Calculated properties

crystal  symmetry  case  theory  result
Si  -  N$_\text{i}$–O$_\text{i}$ center, charge -1, Cs symmetry, local vibrational mode: the 3rd highest of 5, mainly a stretch of Si-N  DFT (r2SCAN)  fractional contribution of the defect's nitrogen atom to the kinetic energy of the mode 0.76; kinetic energy fraction of the mode localized on a Si neighbor at 1.75 Å from the defect N 0.18; kinetic energy fraction of the mode localized on a Si neighbor at 1.74 Å from the defect N 0.04; vibration angle of the defect's N atom from a ⟨100⟩ direction 8 deg
α-quartz SiO$_2$  P3$_2$21  C$_\text{O}$–Ge$_\text{Si}$ center, charge 0, C1 symmetry, local vibrational mode: the only one, an asymmetric Si-C-Ge stretch, in a phonon gap  DFT (r2SCAN)  fractional contribution of the defect's carbon atom to the kinetic energy of the mode 0.68; kinetic energy fraction of the mode localized on a Si neighbor at 1.80 Å from the defect C 0.12; fraction of the mode's kinetic energy on a nearby O atom 0.07; kinetic energy fraction of the mode localized on a Ge neighbor at 1.86 Å from the defect C 0.03; angle between the c axis and the displacement of the defect C atom 56 deg